Computed values

ZnInGaO4 (zinc indium gallium oxide) (space group R3m), vanadium dopant on a zinc site by DD-RSH-CAM (remark: less sure for a partly filled d or f shell; the host's gap may be too wide; this method missed its lab check) → ε(3+/2+) − Ev 2.04 eV, Ec − ε(3+/2+) 2.42 eV, ε(2+/+) − Ev 2.56 eV, Ec − ε(2+/+) 1.91 eV
w-AlN, Ge(N) center, total spin moment of 3 μB in the +2 charge state and 2 μB in the +1 charge state by DD-r²SCAN → ε(2+/+) − Ev 2.23 eV, Ec − ε(2+/+) 4.41 eV
Sn on Mo's site in free-standing monolayer 2H-MoS2 by r²SCAN+rVV10+SOC (remark: such values missed their lab check) → ε(-/2-) − Ev 1.83 eV, Ec − ε(-/2-) -0.10 eV, ε(-1/-2) vs. vacuum -4.30 eV
wurtzite GaN (space group P6_3mc), Ir(Ga) center, total spin moment of 1 μB in the +1 charge state and 2 μB in the 0 charge state by DD-r²SCAN → ε(+/0) − Ev 2.08 eV, Ec − ε(+/0) 1.61 eV
4H-SiC (space group P63mc), Mg on Si's site, in its lowest form at each charge by hybrid DFT (HSE06) (remark: not checked against measurements) → ε(-/2-) − Ev 1.21 eV, linear pressure coefficient of ε(-1/-2) − E_VBM 2 meV/GPa, d[EC − ε(-1/-2)]/dP 0 meV/GPa
Ge_S in free-standing monolayer 1T-HfS2 by r²SCAN+rVV10+SOC (remark: a shallow level, mostly set by the cell's size; depends on the cell's size; such values missed their lab check) → ε(2+/+) − Ev 0.98 eV, Ec − ε(2+/+) 0.58 eV, ε(+2/+1) vs. vacuum -5.66 eV
zinc-blende SeZn, Si(Se) center by DD-RSH-CAM (remark: a charge may not be stable) → ε(4+/3+) − Ev 0.70 eV, Ec − ε(4+/3+) 2.39 eV, ε(3+/2+) − Ev 0.71 eV, Ec − ε(3+/2+) 2.37 eV
a vacancy of Ga in free-standing monolayer GaS by r²SCAN+rVV10 (remark: such values missed their lab check) → ε(2+/+) − Ev -0.88 eV, Ec − ε(2+/+) 3.69 eV, ε(+2/+1) vs. vacuum -7.38 eV, ε(-/2-) − Ev 3.16 eV, Ec − ε(-/2-) -0.36 eV, ε(-1/-2) vs. vacuum -3.33 eV
an adatom of Sn on free-standing monolayer 1T-SnS2 by hybrid DFT (HSE06) (remark: depends on the cell's size; such values missed their lab check) → ε(+/0) − Ev 1.74 eV, Ec − ε(+/0) 0.78 eV, ε(+1/0) vs. vacuum -5.70 eV
ZrO2 (space group Pca21), interstitial Al by DD-RSH-CAM (remark: a lower state may be missing; this method missed its lab check) → ε(3+/0) − Ev 5.37 eV, Ec − ε(3+/0) 1.10 eV, ε(0/-) − Ev 5.41 eV, Ec − ε(0/-) 1.05 eV
β-N4Si3 (space group P6_3/m), V(Si)-V(N), N site, CN = 3 (Si), d_avg = 1.73 Å, M = 1 μB (q = -2), 0 μB (q = -3) by hybrid DFT (HSE06) (remark: one charge is never the lowest (negative U)) → ε(2-/3-) − Ev 2.39 eV, Ec − ε(2-/3-) 3.38 eV
single interstitial Mo atom in a-HfAl2O5, average of the lowest-energy sites of the cells by DD-PBE0 on r²SCAN geometries (remark: not checked against measurements; a learned potential made the glass; charge or spin leaves the guest in some cells) → ε(2+/+) − Ev 5.02 eV, ε(+/0) − Ev 5.07 eV
molybdenum adatom on a free-standing trigonal-prismatic (2H) MoSe2 monolayer by r²SCAN+rVV10+SOC (remark: the same atoms are lower as another defect; such values missed their lab check) → ε(-/2-) − Ev 1.84 eV, Ec − ε(-/2-) -0.38 eV, ε(-1/-2) vs. vacuum -3.64 eV
zincite (OZn), H(i)-V(O), total magnetic moment 0 μB for q = +3 and 1 μB for q = +2, metastable configuration at q = +3 by DFT (r2SCAN) (remark: one charge is never the lowest (negative U); the pair isn't bound at some charges; this method missed its lab check) → ε(3+/2+) − Ev 0.35 eV, Ec − ε(3+/2+) 0.91 eV
MgO (space group Fm-3m), Li on Mg's site, in its lowest form at each charge by HSEsol (remark: one charge would lose its carrier to a band; not checked against measurements) → ε(+/0) − Ev 0.00 eV, linear pressure coefficient of ε(+1/0) − E_VBM -7 meV/GPa, d[EC − ε(+1/0)]/dP 71 meV/GPa
HfSiO4 (space group I41/amd), Sb on Hf's site by r²SCAN with HSE06 band edges + a polaron self-interaction correction (remark: may be too deep; a charge may not be stable; the host's gap may be too narrow; this method missed its lab check) → ε(+/0) − Ev 3.14 eV, Ec − ε(+/0) 4.11 eV, ε(0/-) − Ev 3.27 eV, Ec − ε(0/-) 3.98 eV
zinc-blende GeSi (space group F-43m), Ga on Si's site by hybrid DFT (HSE06) (remark: may be too deep; not checked against measurements) → ε(0/-) − Ev 0.15 eV, Ec − ε(0/-) 0.94 eV
Al7BN8 (space group Cm), Be(B) center, ordered alloy by hybrid DFT (HSE06) (remark: the host's gap may be too narrow; not checked against measurements) → ε(0/-) − Ev 0.77 eV, Ec − ε(0/-) 4.29 eV
Cl on Te's site in free-standing monolayer 2H-WTe2 by rev-vdW-DF2 (remark: depends on the cell's size; a carrier spreads over the cell; such values missed their lab check) → ε(+/0) − Ev 0.77 eV, Ec − ε(+/0) 0.32 eV, ε(+1/0) vs. vacuum -4.12 eV, ε(0/-) − Ev 0.95 eV, Ec − ε(0/-) 0.14 eV, ε(0/-1) vs. vacuum -3.94 eV
Al adatom on freestanding monolayer 1T-PtSe2 by r²SCAN+rVV10 (remark: the same atoms are lower as another defect; such values missed their lab check) → ε(2+/+) − Ev -0.54 eV, Ec − ε(2+/+) 2.11 eV, ε(+2/+1) vs. vacuum -6.49 eV
HfZrO4 (hafnium zirconium oxide) (space group P2_1), Ta(Hf) center, ordered alloy by r²SCAN with HSE06 band edges (remark: spin-orbit coupling matters here, and is left out; less sure for a partly filled d or f shell; the host's gap may be too narrow; this method missed its lab check) → ε(+/0) − Ev 4.60 eV, Ec − ε(+/0) 1.11 eV
α-Al2O3 (space group R-3c), C(i) center, total magnetic moment 0 μB for q = +4 and 1 μB for q = +3, metastable configuration at q = +4 by DFT (r2SCAN) (remark: the same atoms are lower as another defect; an unsure charge correction; this method missed its lab check) → ε(4+/3+) − Ev 0.96 eV, Ec − ε(4+/3+) 6.19 eV
α-quartz O2Si (space group P3_221), Cu(i) center by r²SCAN with HSE06 band edges (remark: a lower state may be missing; less sure for a partly filled d or f shell; the host's gap may be too narrow) → ε(+/-) − Ev 6.08 eV, Ec − ε(+/-) 1.71 eV
freestanding monolayer h-BN with B substituted at the N site by dielectric-dependent range-separated hybrid r²SCAN (remark: such values missed their lab check) → ε(+/0) − Ev 1.04 eV, ε(+1/0) vs. vacuum -6.81 eV, ε(0/-) − Ev 4.92 eV, ε(0/-1) vs. vacuum -2.92 eV